Computed values

Al₂O₃/In₀.₅Ga₀.₅As(110), Ga dangling bond (backed by three As) with Si in place of the Ga (charge +2; 1.4 Å into the In0.5Ga0.5As from the interface; nearest its centre are Si at 0.0 Å, As at 2.3 Å and As at 2.3 Å) in a stack / PBEsol on HSE06 geometries (remark: atoms' shifts narrowly missed their lab check; one small model of the interface; the alloy is an ordered stand-in) / change in In 3d binding energy on introducing the defect (initial-state model, 2-atom average at 4.2 Å from the defect centre) 0.51 eV / O 1s ΔBE due to the defect (initial state, single atom, r = 4.2 Å from the defect centre) 0.32 eV / change in As 3d binding energy on introducing the defect (initial-state model, 2-atom average at 4.3 Å from the defect centre) 0.44 eV / O 1s ΔBE due to the defect (initial state, single atom, r = 4.4 Å from the defect centre) 0.37 eV / As 3d ΔBE due to the defect (initial state, single atom, r = 4.5 Å from the defect centre) 0.39 eV / O 1s ΔBE due to the defect (initial state, single atom, r = 4.6 Å from the defect centre) 0.38 eV